Calculated properties

AsIr₂SiSr [I4mm, no. 107] / r²SCAN / Vzz at the Ir nucleus 5.92 ×10²¹ V/m² / electric field gradient asymmetry η at the iridium nucleus 0.17